DFT results

We ran DD-RSH-CAM on Na on In's site in In3AlAs4 (space group P-43m) (an ordered alloy) (remark: spin-orbit coupling matters here, and is left out; may be too deep; a charge may not be stable; a less sure level) and found that its charge-state transition level (+2/0) referenced to the VBM is 0.02 eV and its charge-state transition level (+2/0) under the CBM is 1.14 eV.
We ran PBEsol on Cu_3/θ-TaN(0001):NH (1 ML, on the next N sites) (most stable 3D or vertical isomer) (remark: an idealized termination) and found that its min. d(Cu–Cu), intracluster is 2.29 Å, its closest contact with a surface N atom is 1.94 Å, its total Bader charge of the cluster is 0.49 e, its ms of the cluster (Hirshfeld, net) is 0.0 μ_B and its E_adh, frozen free-cluster reference (positive = bound) is 3.00 eV.
When an O atom (bonded to 1 In, 2 Ga and 1 Zn; 2.82 Å from the defect) at interstitial H (charge -1; as H on metal; nearest metals Ga at 1.6 Å, Zn at 2.5 Å, Zn at 2.8 Å, Ga at 3.1 Å and Ga at 3.2 Å) in non-crystalline InGaZnO4 formed by cooling at 270 kelvin per picosecond is calculated with r²SCAN (remark: such values missed their lab check; a learned potential made the glass; usually not the lowest form at this charge), the C_Q (e²qQ/h) of ¹⁷O is -1.74 MHz and the EFG tensor asymmetry is 0.83.
We ran LAK on r2SCAN geometries on an O atom (bonded to 2 In and 2 Zn; 3.80 Å from the defect) at an O vacancy (charge +2; the missing O was bonded to 3 In and 1 Zn; nearest metals Zn at 2.5 Å, In at 2.6 Å, In at 2.7 Å, In at 2.7 Å and In at 3.0 Å) in a-InZnO (In:Zn = 5:1) (remark: such values missed their lab check; a learned potential made the glass) and found that its C_Q (e²qQ/h) of ¹⁷O is -3.03 MHz.
When the reaction OH* + aniline → NHPh* + H2O on Si0.5Ge0.5(100), with OH on each dimer's Si and H on its Ge, on alternate sides of the row (A = 1.22 nm², P = 10 Pa) is calculated with transition-state theory on optB88-vdW//r2SCAN+rVV10 (remark: r2SCAN+rVV10 missed its lab check on sticking probabilities; one random arrangement of the alloy; with estimated vibrations), the activation energy of the reaction from the adsorbed state, from the local Arrhenius slope at 250 °C is 1.47 eV, the log10 k_fwd (k_fwd in s⁻¹, adsorbed reactant) at 250 °C is -2.2, the log10 of the rate constant of the reverse reaction in s⁻¹ at 250 °C is 1.0 and the log10 γ (γ = reaction probability per collision) at 250 °C is -12.6.
When wurtzite AlN with Be on 8.33% of the cation sites and Sn on 8.33% of the cation sites (stress-free, one quasi-random Al40Be4Sn4N48 cell) is calculated with PBEsol, the static dielectric constant in the c-plane, strain-clamped is 9.11 and the low-frequency dielectric constant for E ∥ c, clamped cell is 11.02.
When the reaction O-H* + Ru(EtCp)2 → O-Ru(EtCp)* + EtCpH (Ru(EtCp)2 = bis(ethylcyclopentadienyl)ruthenium) at a full inhibitor layer of dichlorodimethylsilane (bound by SiMe2Cl2 + H* → SiC2H6Cl* + HCl; 2.8 per nm²) on a-SiO2 slab with 4.1 surface OH per nm² (cell footprint 1.45 nm²) is calculated with ωB97M-V//r2SCAN+rVV10 (remark: not checked against measurements; one patch of a glass that a learned potential made; the slab has a lower form), the transition-state energy relative to the separated reactants is 1.69 eV, the activation barrier relative to the adsorbed state is 2.43 eV, the reaction energy from the separated reactants to the adsorbed products is 1.31 eV and the ΔE, separated reactants → separated products is 2.08 eV.
When one Ni atom on suspended single-layer 1H-MoS2 with one O substituting for S on the upper side is calculated with r2SCAN+rVV10 (remark: not checked against measurements), the energy barrier for penetration through the sheet from above, measured from the landing site is 3.70 eV and the Ea for penetration of the sheet from below, from the landing site is 4.20 eV.
When gaseous W(CO)(PH3) (name: carbonyl(phosphine)tungsten) is calculated with binary-encounter-Bethe (BEB) theory on Hartree-Fock orbitals with an ωB97M-V threshold (remark: not checked against measurements; Hartree-Fock's electronic state may differ from DFT's), the electron-impact ionisation rate coefficient for Maxwellian electrons at kT = 2 eV is 1.6e-15 m³/s, the electron-impact ionisation rate coefficient for Maxwellian electrons at kT = 3 eV is 7.6e-15 m³/s, the electron-impact ionisation rate coefficient for Maxwellian electrons at kT = 5 eV is 3.3e-14 m³/s and the electron-impact ionisation rate coefficient for Maxwellian electrons at kT = 10 eV is 1.3e-13 m³/s.
When bismuth at the tin position in cassiterite (tin dioxide) (charge +1, atom: O with 2 Sn at 2.09 Å and 1 Bi at 2.10 Å, 2.1 Å from the defect) is calculated with HSE06 ΔSCF on r2SCAN geometries (remark: such values missed their lab check), the EB(O 1s) − EB(O 1s, perfect crystal) is 0.62 eV.
We ran r²SCAN on an In atom (with a share of the trapped electrons; neighbours O at 2.08, 2.23, 2.24 and 2.28 Å; nearest metal In at 2.78 Å; 2.01 Å from the defect) at an O vacancy holding one H (charge -1; as H on metal; the missing O was bonded to 3 In and 1 Zn; nearest metals In at 2.0 Å, In at 2.1 Å, Zn at 2.3 Å, In at 2.5 Å and Zn at 3.3 Å) in a-InGaZnO (In:Ga:Zn = 2:1:1) (remark: such values missed their lab check, which had only other elements; a learned potential made the glass; it may ionize in a larger cell; metals trap two of the electrons, and in HSE06 such forms are almost never as stable as charge +1; includes a lasting rearrangement of the glass) and found that its quadrupole coupling constant C_Q of ¹¹⁵In is 222 MHz and its EFG tensor asymmetry is 0.70.
When an In atom (neighbours O at 2.13, 2.19, 2.20 and 2.37 Å; nearest metal Ga at 3.13 Å; 2.01 Å from the defect) with the most spin in its sphere at an O vacancy (charge +1; the missing O was bonded to 2 In and 1 Ga; nearest metals In at 2.0 Å, Ga at 3.1 Å, In at 3.1 Å, Ga at 3.2 Å and Ga at 3.2 Å) in amorphous In-Ga oxide (In:Ga = 1:1) is calculated with r²SCAN (remark: not checked against measurements; a learned potential made the glass; this method's Ga and In couplings were 30 to 70% too small in two measured radicals; the isotropic part lacks core polarization; this form is never the stable one in HSE06), the isotropic hyperfine parameter a for In-115 is 7640 MHz, the principal value of A(¹¹⁵In) with the smallest magnitude is 7544 MHz, the ¹¹⁵In A-tensor principal value (middle by absolute value) is 7551 MHz and the ¹¹⁵In A-tensor principal value (largest by absolute value) is 7826 MHz.
We ran HSE06 on r2SCAN geometries on an ordered alloy with carbon at a site fraction x = 1/32 on the silicon sublattice of silicon (Si) (space group Fd-3m) (I-43m Si31C cell, zero net charge, (111)[11-2] shear deformation with all other strains free to relax) (remark: not checked against measurements; a rough estimate, from a coarse k-mesh; earlier instabilities weren't tested) and found that its ideal shear strength (estimated at the r2SCAN peak strain) is 10.5 GPa.
We ran optB88-vdW//rev-vdW-DF2 on the reaction MoO2(CH3)Cl* → MoO2Cl* + CH3* on Mo(111) (remark: the same calculation in rev-vdW-DF2 missed its lab check) and found that its activation energy from the adsorbed reactant is 0.02 eV.
We ran scalar-relativistic CCSD(T) on a free pair of neutral selenium and indium atoms (lowest electronic state obtained, classical binary collision, repulsive part of the potential only, energy in the centre-of-mass frame) (remark: not checked against measurements) and found that its transport cross section at 100 eV is 4.68 Å², its transport cross section at 300 eV is 3.01 Å², its transport cross section at 1000 eV is 1.70 Å² and its transport cross section at 3000 eV is 0.883 Å².
When the reaction O-Hf(NMe2)3* + H2O → O-Hf(NMe2)2(OH)* + HNMe2 (co-reactant's ligand exchange; following O-H* + Hf(NMe2)4 → O-Hf(NMe2)3* + HNMe2; the grafted Hf is bonded to two O and one OH of the surface) on hydroxylated m-ZrO2(001), OH_br density = 7.5 nm⁻² (br = bridging) (cell cross-section 1.07 nm² parallel to the surface) is calculated with RPBE//r2SCAN+rVV10 (remark: r2SCAN+rVV10 missed its lab check on barriers), the activation barrier from an intermediate is 0.34 eV, the transition-state energy relative to the separated reactants is -0.11 eV, the Ea,rev (from an intermediate) is 0.64 eV and the overall reaction barrier, maximum energy rise from any state to a subsequent state, including product desorption is 0.34 eV.
We ran HSE06 on an O vacancy near the interface of amorphous HfO2 on amorphous InGa3Zn2O8 (2.6 Å into the amorphous InGa3Zn2O8 from interface 2, at a site bonded to 1 Ga + 1 In + 1 Zn) (remark: one site in one model; shallow levels aren't counted; a lower structure may be missing) and found that its only stable charge state within the gap of amorphous InGa3Zn2O8 is 2 e.
We ran LAK on r2SCAN geometries on an O atom (neighbours Ga at 1.86 Å (which has 5 O), Zn at 1.90 Å (4 O), Zn at 1.92 Å (3 O); 5.41 Å from the defect) at an O vacancy holding one H (charge 0; as H on metal; the missing O was bonded to 2 Ga and 1 Zn; nearest metals Zn at 1.8 Å, Ga at 1.8 Å, Ga at 2.4 Å, Ga at 3.0 Å and Ga at 3.3 Å) in a-GaZnO (Ga:Zn = 2:1) (remark: not checked against measurements; a learned potential made the glass; this form is never the stable one in HSE06) and found that its ¹⁷O a_iso is -66.3 MHz, its ¹⁷O hyperfine tensor eigenvalue closest to zero is -57.1 MHz, its ¹⁷O hyperfine tensor eigenvalue of second-largest magnitude is -57.5 MHz and its largest-magnitude principal component of the oxygen-17 hyperfine interaction is -84.2 MHz.
When one He atom in hydrogenated amorphous silicon nitride (a-SiN:H, 20 at.% H, Si44N62H26 supercell) is calculated with r2SCAN+rVV10 (remark: not checked against measurements; the glass is a bond-switching model), the activation energy for permeation, from the gas phase to the top of the easiest path through the glass (median of 5 cells) is 0.69 eV, the ZPE-corrected Ea for permeation (energy maximum on the lowest-barrier route through the amorphous solid, relative to the free gaseous permeant, median of 5 cells) is 0.76 eV, the activation energy for diffusion, from the most stable site to the top of the easiest path through the glass (median of 5 cells) is 0.63 eV and the diffusion barrier including zero-point energy, from the lowest-energy site to the top of the easiest path through the glass (median over 5 cells) is 0.66 eV.
We ran rev-vdW-DF2 on N2H4 adsorbed on Rh(111) precovered with 4.0 NH per nm² (1.01 nm² cell) (remark: this method missed its lab check on clean surfaces) and found that its adsorbate binding energy (negative = attractive) is -1.21 eV and its adsorption energy penalty vs. the clean surface (positive = weaker binding) is 0.35 eV.
When acetylacetone (enol) adsorbed on amorphous Si3N4 with 4.3 NH2 and 4.3 NH per nm² (molecularly adsorbed at 0.86 per nm²) is calculated with ωB97M-V//r2SCAN+rVV10 (remark: not checked against measurements; one small patch, and a learned potential made the glass; the surface is metastable, as it has a lower form), the electronic adsorption energy ΔE_ads, exothermic negative is -0.75 eV.
We ran HSE06 on Al on Ga's site with added H near the interface of amorphous SiO2 on amorphous InGaZnO4 (model 2) (a-InGaZnO4 side of interface 1, d = 4.1 Å) (remark: one site in one model; not checked against measurements) and found that its binding energy relative to interstitial H 5.0 Å into amorphous InGaZnO4, bound positive, Fermi level at the amorphous InGaZnO4 valence band edge is 0.20 eV, its binding energy (positive if bound) relative to interstitial H 5.0 Å into the amorphous InGaZnO4, Fermi level at mid-gap of amorphous InGaZnO4 is 0.20 eV and its binding energy relative to interstitial H 5.0 Å into amorphous InGaZnO4, bound positive, Fermi level at the amorphous InGaZnO4 conduction band edge is 0.20 eV.
We ran r²SCAN on Cu on Ga's site in wurtzite GaN (space group P63mc) (in its lowest form at each charge) (remark: not checked against measurements) and found that its lowest principal elastic dipole moment at charge 0 (positive sign: defect expands the lattice) is -1.8 eV, its intermediate eigenvalue of the elastic dipole tensor in charge state 0 (positive for lattice expansion) is -1.4 eV and its highest principal component of the elastic dipole tensor, P_max (charge state 0, positive for expansion of the host) is 3.9 eV.
We ran r2SCAN+rVV10 on perovskite CaTiO3:Al,Nb (1 Al_Ti + 1 Nb_Ti per 8 f.u.) (minimum-energy configuration among those examined, no residual stress, sp. gr. P-1) (remark: not checked against measurements) and found that its effective CN of Ti atoms is 6, its maximum displacement of titanium atoms from their ideal sites is 0.00 Å, its average bond length dav of Al is 1.916 Å, its d_min of Al bonds is 1.908 Å, its effective CN of Al atoms is 6 and its maximum displacement of aluminum atoms from their ideal sites is 0.00 Å.
When the reaction [C2H5O]* + Mo(NtBu)2(NMe2)2 → NMe2* + [C2H5O]Mo(NtBu)2(NMe2) (Mo(NtBu)2(NMe2)2 = bis(tert-butylimido)bis(dimethylamido)molybdenum) at a full inhibitor layer of ethanol (bound by EtOH + OH* → C2H5O* + H2O; 5.4 per nm²) on a-Al2O3 slab with 7.2 surface OH per nm² (cell footprint 1.11 nm²) is calculated with optB88-vdW//r2SCAN+rVV10 (remark: not checked against measurements; in the adsorbed product the ligand only bridges to the surface; one patch of a glass that a learned potential made; the slab has a lower form), the reaction energy from the separated reactants to the adsorbed products is 0.33 eV.
We ran HISS on Si2N2O/Si(001) interface with a nearby nitrogen vacancy (4.3 Å into the amorphous Si2N2O from interface 1, total charge +1, reaction: among the atoms of the N vacancy + H2, a step that breaks Si-Si and H-H and forms N-Si, Si-H, Si-H and Si-H) (remark: one path at one site in one model; a more direct path may be much lower; the H2 is bound to the site; not checked against measurements) and found that its energy barrier from the initial state to the transition state is 0.14 eV and its ETS − EFS is 1.23 eV.
When an fcc Ir bicrystal boundary of asymmetric tilt type, 56.4° about [111], plane pair (-5 9 -4)/(-18 7 11) is calculated with PBEsol (remark: not checked against measurements; may depend on the cell's size), the interfacial energy of the grain boundary is 1.56 J m-2.
We ran PBE0-D3(BJ)//ωB97X-D3(BJ) on the gas-phase dissociation Zn(dmae) → Zn + dmae (dmae: 2-dimethylaminoethoxo) (remark: not checked against measurements) and found that its BDE(0 K) is 1.53 eV.
We ran r2SCAN+rVV10 on anatase-phase TiO2 with 2 Lu substituted for Ti and 1 O atom removed in a cell of 12 formula units (most stable arrangement identified, P1 cell fully relaxed at 0 GPa) (remark: not checked against measurements; 4f levels left out) and found that its normalised weight w_O at the valence band edge is 0.95, its Ti character of the CBM is 0.92 and its O character of the CBM is 0.07.
When Si–Ge bond oxidation in Si(OH)3-GeH3 (SiGe cluster model) by aqueous H2O2 (3 additional explicit water molecules, 1 M etchant, stepwise oxidation) is calculated with ωB97M-V/SMD//B3LYP-D4 (remark: this method missed its lab check; ωB97M-V's barriers for Ge and SiGe are far above those from measured etch rates), the ΔG‡ at 25 °C (maximum rise in G from the reactants or any prior minimum) is 95.9 kJ/mol, the log10 of the pseudo-first-order Eyring rate constant per bond in s⁻¹ at 25 °C and 1 mol/L etchant is -4.0 and the log_10 of the per-bond second-order Eyring rate constant (M⁻¹ s⁻¹) at 25 °C in the dilute limit is -4.0.
We ran r2SCAN ΔSCF on r2SCAN+rVV10 geometries on a surface In atom (bonded to 3 O and 4 F; 1.9 Å below the surface's top heavy atom) of fluorinated bixbyite In2O3(111), with 10.1 F per nm² (remark: its lab check passed, but had no case like this; one of several forms of this termination; its calibration, in a metal, may not carry over) and found that its In 3d5/2 BE (vs. E_vac, one-point calibration to experiment) is 451.22 eV.
We ran HSE06 on r2SCAN geometries on a Zn atom (bonded to 4 O at 1.92 to 2.18 Å) in a-InGaZnO (In:Ga:Zn = 4:2:3) (sample 1, generated by quenching, no defect introduced) (remark: such values missed their lab check; a learned potential made the glass) and found that its ⁶⁷Zn quadrupole coupling constant (C_Q) is -25.3 MHz.